2H-stacked WS$_2$ (P63/mmc) in which fluorine substitutes for 1% of the sulfur atoms (impurity density 3.7×10²⁰ cm⁻³), bulk layered crystal, periodic array of neutral dopants, at the undoped r2SCAN+rVV10 lattice, site symmetry m, no spin-orbit coupling by TASK on r²SCAN+rVV10 geometries (remark: not checked against measurements; another form is close in energy, and other methods may prefer it; other states lie between the host-like edges) => computed doped-minus-undoped band gap difference using the host-like band edges -0.016 eV
BP (F-43m) at a substitutional Ge doping level of 6.7×10²⁰ cm⁻³ (P-site dopant fraction x = 1.56%), periodic array of neutral dopants, at the undoped r2SCAN lattice, no spin-orbit coupling by HSE06 on r²SCAN geometries (remark: this method missed its lab check) => computed doped-minus-undoped band gap difference using the host-like band edges -0.129 eV